Simulation summary

crystal; space group; theory; result
ordered NaI0.25Cl0.75; P2/c; r2SCAN+rVV10; "ΔE_hull 32 meV atom⁻¹; atomisation energy per atom 3.19 eV per atom; crystallographic density D_x 2.76 g/cc; DFT+SOC formation energy -1.943 eV per atom"
NiRh3As2; Ibam; r2SCAN; "ħω_p 3.31 eV; v_F,rms 3.67 ×10⁵ m/s; ρ_0 × λ 16.9 ×10⁻¹⁶ Ω m²; min. plasma freq. 3.19 eV; largest principal plasma frequency 3.51 eV; ρ_0λ along the best axis 15.8 ×10⁻¹⁶ Ω m²"
C30H30N6O4; P-1; r2SCAN+rVV10 shifted to the HSE06 gap; "threshold energy for direct absorption of 10 per micrometer 0.57 eV; theoretical maximum power conversion efficiency of a 0.5 μm thick solar cell from direct absorption 6.3 %"
Ca4Mg3H14; P-62m; r2SCAN; E_form -0.50 eV per atom
CoRhSe4; P2/m; r2SCAN+rVV10; "λ at the reflectance dip 660 nm; reflectivity at the bottom of the spectral dip 46 %"
Ba6SrMg2; C2/m; r2SCAN; "EFG V_zz (Sr) -1.18 ×10²¹ V/m²; electric field gradient asymmetry η at the strontium nucleus 0.24; Sr quadrupolar coupling magnitude 8.68 MHz; highest nuclear quadrupole resonance frequency of strontium 1.44 MHz; EFG V_zz (Mg) -0.30 ×10²¹ V/m²; electric field gradient asymmetry η at the magnesium nucleus 0.74"
V4Fe5Al; P4/mmm; r2SCAN; E_form -0.11 eV per atom
LaSc2S4; Cmcm; r2SCAN; "small-sphere absorption in water over the 400–700 nm range 2.0 μm²/μm³; small-sphere absorption in water over the 700–1350 nm range 14 μm²/μm³"
YIrGa3; Pm-3m; r2SCAN; "first-neighbor distance r(Ir–Ga) 2.65 Å; first-neighbor distance r(Y–Ga) 2.94 Å"
Sc3IrC4; Immm; r2SCAN; "reflectance at 450 nm 43 %; reflectance at 550 nm 41 %; reflectance at 633 nm 37 %; reflectance at 650 nm 37 %"
TiCoIr2; P4/mmm; r2SCAN; "d ln M/d ln V 2.34; K 254 GPa"
Ti2PtCu2AuZn2; P-4m2; r2SCAN; "Zn quadrupolar coupling magnitude 2.67 MHz; highest nuclear quadrupole resonance frequency of zinc 0.779 MHz"